First-principles data

Formula & Symmetry & Theory & Result \\
\hline
AgInHfTe3 & Cmcm & r2SCAN+rVV10 & avg. Bader vol. (Ag) 20.3 Å^3; avg. Bader vol. (In) 27.2 Å^3; avg. Bader vol. (Hf) 15.5 Å^3; avg. Bader vol. (Te) 35.3 Å^3 \\
CuZn2TeO6 & P21/c & r2SCAN+U & avg. Bader vol. (Cu) 10.0 Å^3; avg. Bader vol. (Zn) 9.2 Å^3; avg. Bader vol. (Te) 8.4 Å^3; avg. Bader vol. (O) 11.7 Å^3 \\
monoclinic Pu3ScBa4O12 & C2/m, No. 12 & r2SCAN+U & avg. Bader vol. (Ba) 23.8 Å^3; avg. Bader vol. (Sc) 8.7 Å^3; avg. Bader vol. (Pu) 15.0 Å^3; avg. Bader vol. (O) 14.6 Å^3 \\
orthorhombic Pd2Ta & Immm, No. 71 & r2SCAN & avg. Bader vol. (Ta) 13.6 Å^3; avg. Bader vol. (Pd) 16.5 Å^3 \\
orthorhombic ZnAgPS4 & Pna2_1, No. 33 & r2SCAN & avg. Bader vol. (Ag) 21.2 Å^3; avg. Bader vol. (Zn) 13.2 Å^3; avg. Bader vol. (P) 10.7 Å^3; avg. Bader vol. (S) 25.4 Å^3 \\
Ca2PbPtO6 & P21/c & r2SCAN & avg. Bader vol. (Ca) 11.5 Å^3; avg. Bader vol. (Pb) 13.9 Å^3; avg. Bader vol. (Pt) 12.5 Å^3; avg. Bader vol. (O) 12.8 Å^3 \\
hexagonal Al3CoW9C3 & P6_3/mmc, No. 194 & r2SCAN & avg. Bader vol. (W) 16.4 Å^3; avg. Bader vol. (Co) 18.1 Å^3; avg. Bader vol. (Al) 5.6 Å^3; avg. Bader vol. (C) 9.5 Å^3 \\
monoclinic NbZrCa2N4 & P2/m, No. 10 & r2SCAN & avg. Bader vol. (Ca) 11.4 Å^3; avg. Bader vol. (Zr) 10.9 Å^3; avg. Bader vol. (Nb) 10.9 Å^3; avg. Bader vol. (N) 14.1 Å^3 \\
triclinic C11H14Cl2F4N2OOs & P-1, No. 2 & r2SCAN+rVV10 & avg. Bader vol. (F) 14.9 Å^3 \\
orthorhombic AgIrMg3 & Cmcm, No. 63 & r2SCAN & avg. Bader vol. (Mg) 6.4 Å^3; avg. Bader vol. (Ir) 38.5 Å^3; avg. Bader vol. (Ag) 27.7 Å^3 \\
orthorhombic LaBa2F8 & Immm, No. 71 & r2SCAN & avg. Bader vol. (Ba) 22.0 Å^3; avg. Bader vol. (La) 17.6 Å^3; avg. Bader vol. (F) 13.4 Å^3 \\
monoclinic AuCa2As2 & C2/m, No. 12 & r2SCAN & avg. Bader vol. (Ca) 14.4 Å^3; avg. Bader vol. (Au) 27.6 Å^3; avg. Bader vol. (As) 30.9 Å^3 \\
orthorhombic CrMo5V2 & Pbam, No. 55 & r2SCAN & avg. Bader vol. (V) 10.9 Å^3; avg. Bader vol. (Mo) 16.4 Å^3; avg. Bader vol. (Cr) 12.9 Å^3 \\
tetragonal Nb2TiBi2PbSrO12 & I4mm, No. 107 & r2SCAN & avg. Bader vol. (Sr) 15.4 Å^3; avg. Bader vol. (Pb) 18.6 Å^3; avg. Bader vol. (Bi) 18.9 Å^3; avg. Bader vol. (Ti) 6.7 Å^3; avg. Bader vol. (Nb) 8.8 Å^3; avg. Bader vol. (O) 12.7 Å^3 \\
monoclinic Ni8Co3 & C2/m, No. 12 & r2SCAN & avg. Bader vol. (Co) 10.3 Å^3; avg. Bader vol. (Ni) 10.7 Å^3 \\
orthorhombic InAgF5 & Immm, No. 71 & r2SCAN & avg. Bader vol. (Ag) 16.5 Å^3; avg. Bader vol. (In) 10.9 Å^3; avg. Bader vol. (F) 16.3 Å^3 \\
cubic ZrHfBa2Se6 & Fm-3m, No. 225 & r2SCAN+rVV10 & avg. Bader vol. (Ba) 29.4 Å^3; avg. Bader vol. (Hf) 12.6 Å^3; avg. Bader vol. (Zr) 12.8 Å^3; avg. Bader vol. (Se) 33.4 Å^3 \\
orthorhombic Au8Ag4Si & Pmm2, No. 25 & r2SCAN & avg. Bader vol. (Ag) 16.5 Å^3; avg. Bader vol. (Au) 19.7 Å^3; avg. Bader vol. (Si) 12.9 Å^3 \\
rhombohedral V2EuCa2O8 & R-3m, No. 166 & r2SCAN & avg. Bader vol. (Ca) 12.0 Å^3; avg. Bader vol. (Eu) 17.3 Å^3; avg. Bader vol. (V) 7.2 Å^3; avg. Bader vol. (O) 14.1 Å^3 \\
hexagonal SnCu2La2Ge & P-6m2, No. 187 & r2SCAN & avg. Bader vol. (La) 23.2 Å^3; avg. Bader vol. (Cu) 18.8 Å^3; avg. Bader vol. (Sn) 30.6 Å^3; avg. Bader vol. (Ge) 27.3 Å^3 \\
tetragonal Cr2Sc2Ba3As2O5 & I4/mmm, No. 139 & r2SCAN & avg. Bader vol. (Ba) 23.8 Å^3; avg. Bader vol. (Sc) 9.1 Å^3; avg. Bader vol. (Cr) 14.3 Å^3; avg. Bader vol. (As) 30.4 Å^3; avg. Bader vol. (O) 14.5 Å^3 \\
orthorhombic PrGeSi & Imma, No. 74 & r2SCAN & avg. Bader vol. (Pr) 21.4 Å^3; avg. Bader vol. (Ge) 23.8 Å^3; avg. Bader vol. (Si) 21.7 Å^3 \\
trigonal IrAlScO6 & P-31c, No. 163 & r2SCAN & avg. Bader vol. (Sc) 8.6 Å^3; avg. Bader vol. (Al) 3.1 Å^3; avg. Bader vol. (Ir) 10.5 Å^3; avg. Bader vol. (O) 12.3 Å^3 \\
tetragonal SnAu2Sb & P4/mmm, No. 123 & r2SCAN & avg. Bader vol. (Au) 24.7 Å^3; avg. Bader vol. (Sn) 20.6 Å^3; avg. Bader vol. (Sb) 22.5 Å^3 \\
tetragonal RuMgLaBaO6 & I-4, No. 82 & r2SCAN & avg. Bader vol. (Ba) 20.1 Å^3; avg. Bader vol. (La) 18.3 Å^3; avg. Bader vol. (Mg) 4.5 Å^3; avg. Bader vol. (Ru) 9.5 Å^3; avg. Bader vol. (O) 12.4 Å^3 \\
orthorhombic PdCoSr2O5 & Cmc2_1, No. 36 & r2SCAN+U & avg. Bader vol. (Sr) 15.4 Å^3; avg. Bader vol. (Co) 10.5 Å^3; avg. Bader vol. (Pd) 12.0 Å^3; avg. Bader vol. (O) 12.7 Å^3 \\
K2BiPuSe4 & P2/m & r2SCAN+rVV10 & avg. Bader vol. (K) 21.5 Å^3; avg. Bader vol. (Bi) 23.9 Å^3; avg. Bader vol. (Pu) 21.9 Å^3; avg. Bader vol. (Se) 37.8 Å^3 \\
orthorhombic AgSr2F6 & Cmce, No. 64 & r2SCAN & avg. Bader vol. (Ag) 16.5 Å^3; avg. Bader vol. (Sr) 16.3 Å^3; avg. Bader vol. (F) 15.2 Å^3 \\
monoclinic Al7Ga3 & C2/m, No. 12 & r2SCAN & avg. Bader vol. (Ga) 19.7 Å^3; avg. Bader vol. (Al) 14.7 Å^3 \\
Ca8Zn2P & C2/m & r2SCAN & avg. Bader vol. (Ca) 25.4 Å^3; avg. Bader vol. (Zn) 61.0 Å^3; avg. Bader vol. (P) 44.9 Å^3 \\
NdCuO2 & R-3m & r2SCAN & avg. Bader vol. (Nd) 17.4 Å^3; avg. Bader vol. (Cu) 21.3 Å^3; avg. Bader vol. (O) 15.1 Å^3 \\
hexagonal InY3 & P6_3/mmc, No. 194 & r2SCAN & avg. Bader vol. (Y) 23.3 Å^3; avg. Bader vol. (In) 44.3 Å^3 \\